DFT results

crystal	symmetry	system	method	remark	result
fully strained Al$_{0.5}$Ga$_{0.5}$N on (0001) GaN	-	mean line of the regular Al atoms inside the Al0.5Ga0.5N in a stack	HSE06 ΔSCF	one small model of the interface; the alloy is an ordered stand-in	Al 2p BE referenced to the GaN VBM (calibrated to a single experimental peak) 71.69 eV
the reaction PF2* → PF* + F* on Si-terminated hexagonal MoSi2(10-11)	-	-	optB88-vdW//rev-vdW-DF2	the same calculation in rev-vdW-DF2 missed its lab check; the surface itself rearranges	activation barrier relative to the adsorbed reactant 0.64 eV
PbTaSe$_{2}$ (lead tantalum selenide)	P$\bar{6}$m2, no. 187	crystal structure from r2SCAN	r2SCAN + Boltzmann transport with a constant mean free path	not checked against measurements; the lattice has imaginary phonons at 295 K in one or more functionals	Δρ$_{⊥}$/ρ$_{0}$ (orbital, averaged over three axes, Bλ = 100 T·nm) 0.55 %; Δρ$_{⊥}$/ρ$_{0}$ (orbital, averaged over three axes, Bλ = 1000 T·nm) 19 %; orbital LMR at B × MFP = 100 T nm (mean of three axes) 0.14 %; orbital LMR at B × MFP = 1000 T nm (mean of three axes) 1.7 %
gaseous imidazole	-	C atom (bonded to H and 2 N), isolated molecule	r2SCAN ΔSCF on r2SCAN+rVV10 geometries	-	C 1s core ionization energy (vacuum-level reference, calibrated using one measured peak) 291.92 eV; carbon 1s core-electron binding energy shift (ΔCEBE) from C bonded to 4 H in gaseous CH$_{4}$ 1.08 eV; C 1s binding-energy shift excluding final-state relaxation, relative to C coordinated to 4 H in gaseous CH$_{4}$ 2.06 eV; core-hole screening part of the C 1s CLS relative to C coordinated to 4 H in an isolated CH$_{4}$ molecule -0.98 eV
SiHF(ads) → SiF(ads) + H(ads) on Si-terminated CoSi$_{2}$(111)	-	-	rev-vdW-DF2	-	TS Si···H distance (bond cleavage) 1.92 Å; TS imaginary mode frequency with a frozen slab (absolute value) 959 cm⁻¹; net Bader charge of the adsorbate at the transition state -0.16 e; ZPE correction to E$_{a}$,fwd -0.12 eV
rhombohedral YOF	R-3m	Si on O's site	r2SCAN with HSE06 band edges	an unsure finite-size correction; the host's gap may be too narrow	charge-state transition level (6+/2+) referenced to the VBM 3.82 eV; charge-state transition level (6+/2+) under the CBM 2.82 eV
polar orthorhombic (Pca21) HfO$_{2}$ with Si on 6.25% of the cation sites	-	(001) layer under equibiaxial strain of -3%, one Hf$_{30}$Si$_{2}$O$_{64}$ special quasi-random cell, domain-wall-free switching through Pbcm with oxygen displaced across the cation layers	r2SCAN+rVV10	-	mean anion shift relative to the cation sublattice 0.728 Å; effective anion charge averaged over the switching path -1.99 e
Al(CH$_{3}$CH(CH$_{2}$)CH$_{3}$)2Cl adsorbate on the (110) face of IrAl terminated by aluminum and iridium	-	-	RPBE//rev-vdW-DF2	the same calculation in rev-vdW-DF2 missed its lab check; an adsorbate has partly split	chemisorption or physisorption energy (negative if bound) -0.22 eV; E$_{f}$ (vs. Al(s), CH$_{4}$(g), HCl(g), H$_{2}$(g)) 5.03 eV
bare Mo(110) surface	-	reaction Mo(MeCp)(CO)2(NO) → O* + C8H7MoNO2* (Mo(MeCp)(CO)2(NO) = dicarbonyl(methylcyclopentadienyl)(nitrosyl)molybdenum) at a full inhibitor layer of (dimethylamino)trimethylsilane (bound by SiMe3(NMe2) → SiC5H14N* + ½ H2; 2.0 per nm²), 1.54 nm² slab cell, gas phase at 10 Pa	transition-state theory on rev-vdW-DF2//r2SCAN+rVV10	not checked against measurements; from a constrained structure, not a true saddle; the inhibitors move aside, over an unknown barrier; the rate leaves out the wait in a deeper state, so may be far too fast; the top may be a constrained point on the way into the layer; with estimated vibrations	E$_{a}$(from adsorbed state, 250 °C) in the Arrhenius rate law 0.39 eV; log10 of the surface reaction rate constant relative to the adsorbed state, k in s⁻¹, T = 250 °C 8.3; decadic logarithm of the reverse reaction rate constant, k in s⁻¹, at 250 °C -46.5; base-10 logarithm of the reactive sticking coefficient, 250 °C -6.6
acid dissociation [RuO$_{3}$(OH)(H$_{2}$O)] ⇌ [RuO$_{4}$]⁻ + H$_{2}$O + H⁺ in aqueous solution	-	-	LC-ωPBE-D3(BJ)/SMD//B3LYP-D4 with no outer waters and a literature proton hydration energy	the same calculation in ωB97M-V/SMD missed its lab check; the method's mean absolute error on like measurements is 4.1 log units	acid dissociation constant (pKa) at 25 °C -3.3
Si dangling bond (backed by two Si and one O) with added NH2 near the interface of HfO2 on Si(001)	-	depth 0.5 Å in the Si, upper (001) face against HfO$_{2}$, interface 1	HSE	one site in one model; the site was built around H, so may be tight; a lower structure may be missing; not checked against measurements	passivation reaction energy (negative if exothermic) exchanging atoms with N2 molecules and H2 molecules (Fermi level at mid-gap of Si) -2.49 eV; defect passivation energy with NH$_{3}$ as the reactant and 1/2 H$_{2}$ as the byproduct (Fermi energy at the center of the silicon bandgap, negative if exothermic) -1.38 eV
H interstitial in amorphous Ga-Zn-O (Ga:Zn = 2:1)	-	structure 1, 168 atoms per cell, E$_{F}$ = E$_{C}$, μ = ½E(H$_{2}$)	HISS	a learned potential made the glass; not checked against measurements	minimum formation energy among the sites for charge +1 -0.10 eV; E$_{form}$ at the most stable site (q = -1, hydride only for q = -1) -0.42 eV